Task: estimate the HSE06 hybrid DFT result for RbSn2F5 (space group Fmm2).
Answer: calculated VBM–CBM gap 4.40 eV

Task: estimate the HSE06 hybrid DFT result for YZn3P3 (space group R3m).
Answer: calculated VBM–CBM gap 0.78 eV

Q: What does r2SCAN meta-GGA give for Ra2TiSnO6 (space group Fm-3m)?
A: The calculated Kane energy EP of the lowest direct interband transition is 0.00 eV.

Q: What does r2SCAN+rVV10 give for ordered Hg0.5Cd0.5S (space group Pmn21)?
A: The formation energy from the elements is -0.46 eV/atom.

Task: estimate the r2SCAN, with a core hole result for Nb4NiGe (space group P4/mcc) (element: Ni).
Answer: mean Ni 2p3/2 BE (with core hole) 853.10 eV and site-to-site spread in Ni 2p3/2 binding energy (max − min) 0.00 eV

Q: What does r2SCAN meta-GGA give for BTON (space group P4mm)?
A: The electronic contribution to the dielectric constant from r2SCAN is 5.40.

Task: estimate the r2SCAN meta-GGA result for Na3Hg6Sn4F23 (space group P1).
Answer: calculated VBM–CBM gap 2.51 eV

Q: What does r2SCAN+U give for HgCoO2 (space group P2/m)?
A: The formation energy from the elements is -0.84 eV/atom.